DFT results

* β-phase Si3N4 (0001) surface with areal densities of 6.0 NH2/nm² and 6.0 NH/nm², band of the skeletal bend at N bonded to two C and Si (mixed with the skeletal bend at Si bonded to C and three N; one mode per cell) at the reacting site after the step N-H* + SiMe2(NMe2)2 → N-SiMe(NMe2)2* + CH4, 1.5 nm² surface cell: PBEsol (remark: not checked against measurements; the product may have lower forms) IR intensity per cell with the field normal to the surface 2.5 km/mol
* H-terminated Si(100)-(2×1) (one H per dimer atom), band of the Ru-C stretch of CH bonded to two C and Ru (mixed with the motion of the slab's own bonds; Ru-Si stretch of Si bonded to Ru and four Si; the lower in wavenumber of 2 such; one mode per cell) at the reacting site after the step Si-H* + RuCp2 → Si-Ru(C5H5)* + CpH, 1.2 nm² surface cell: rev-vdW-DF2 (remark: not checked against measurements; the product may have lower forms; less sure, as it couples to atoms that were held) IR intensity per cell with the field normal to the surface 0.9 km/mol